DFT results

Task: estimate the HSE06 result for Hf2Co4Ga3 (space group C2/m).
Answer: D(E) averaged from about 0.2 eV below to about 0.2 eV above EF 0.252 states/eV per atom, spin polarization near the Fermi level -23.63 % and maximum atom-resolved spin moment 1.485 μB

Task: estimate the PBEsol result for neutral Ga(Ca) in Ca1 Ga2 Pd1 Pt1 (space group P4/nmm, tetragonal) (30-atom cell, from the pure elements).
Answer: defect formation enthalpy ΔHf 2.30 eV

Task: estimate the MACE-MPA-0 (machine-learned potential) result for a neutral W vacancy (site 2 of 3) in TaNb4W5 (space group P4/mmm) (40-atom cell, from the pure elements).
Answer: defect formation enthalpy ΔHf 2.84 eV

Q: What does AM05 give for Se substituting for Sb (site 3 of 4) in InAl5As2Sb4 (space group P3m1) (1 in 12) (remark: doubtful: it includes the strain energy of another functional's geometry)?
A: The substitution energy is -0.32 eV.